First-principles data

DFT (r2SCAN) run on InGaZnO4 quenched into the amorphous state at 270 K ps⁻¹, Ga atom (bonded to 4 O; 2.78 Å from the defect) at interstitial H (charge -1; as H on metal; nearest metals Ga at 1.6 Å, Ga at 2.2 Å, In at 2.2 Å, Ga at 2.8 Å and Zn at 3.0 Å) (remark: such values missed their lab check; a learned potential made the glass; usually not the lowest form at this charge; the sign means little, as η is near 1) finished: ⁷¹Ga quadrupole coupling C_Q (eQV_zz/h) = -14.0 MHz, electric-field-gradient (EFG) asymmetry η = 0.96
DFT (r2SCAN) run on a-In–Ga–Zn–O with cation ratio In:Ga:Zn = 1:4:1, Ga atom (bonded to 5 O at 1.84 to 2.04 Å), defect-free quenched configuration #1 (remark: such values missed their lab check; a learned potential made the glass) finished: ⁷¹Ga quadrupole coupling C_Q (eQV_zz/h) = 24.0 MHz, electric-field-gradient (EFG) asymmetry η = 0.48
DFT (r2SCAN) run on a-In–Ga–Zn–O with cation ratio In:Ga:Zn = 1:3:2, Ga atom (bonded to 4 O; 3.27 Å from the defect) at an O vacancy (charge 0; the missing O was bonded to 2 In and 1 Ga; nearest metals In at 1.6 Å, Ga at 1.9 Å, In at 2.0 Å, Ga at 3.2 Å and Ga at 3.2 Å) (remark: such values missed their lab check; a learned potential made the glass) finished: ⁷¹Ga quadrupole coupling C_Q (eQV_zz/h) = 20.9 MHz, electric-field-gradient (EFG) asymmetry η = 0.66
LAK on r²SCAN geometries run on amorphous Ga-Zn-O with Ga:Zn = 5:1, Ga atom (bonded to 5 O; 3.29 Å from the defect) at an O vacancy holding one H (charge +1; as H on metal; the missing O was bonded to 2 Ga and 2 Zn; nearest metals Ga at 1.9 Å, Zn at 2.0 Å, Zn at 2.3 Å, Ga at 2.4 Å and Ga at 3.2 Å) (remark: such values missed their lab check; a learned potential made the glass) finished: ⁷¹Ga quadrupole coupling C_Q (eQV_zz/h) = -19.6 MHz
HSE06 on r²SCAN geometries run on amorphous Ga2O3, Ga atom (bonded to 5 O at 1.81 to 2.28 Å), defect-free, quenched sample 3 (remark: such values missed their lab check; a learned potential made the glass) finished: ⁷¹Ga quadrupole coupling C_Q (eQV_zz/h) = -28.6 MHz
DFT (r2SCAN) run on amorphous In-Ga-O with In:Ga = 1:1, Ga atom (bonded to 5 O at 1.85 to 2.09 Å), defect-free quenched configuration #3 (remark: such values missed their lab check; a learned potential made the glass) finished: ⁷¹Ga quadrupole coupling C_Q (eQV_zz/h) = -19.5 MHz, electric-field-gradient (EFG) asymmetry η = 0.77
DFT (r2SCAN) run on amorphous In-Ga oxide (In:Ga = 3:1), Ga atom (bonded to 4 O; 3.20 Å from the defect) at interstitial H (charge -1; as a hydroxyl; nearest metals In at 2.6 Å, In at 2.6 Å, In at 3.2 Å, Ga at 3.2 Å and In at 3.3 Å) (remark: such values missed their lab check; a learned potential made the glass; it may ionize in a larger cell; metals trap two of the electrons, and in HSE06 such forms are almost never as stable as charge +1) finished: ⁷¹Ga quadrupole coupling C_Q (eQV_zz/h) = 20.5 MHz, electric-field-gradient (EFG) asymmetry η = 0.38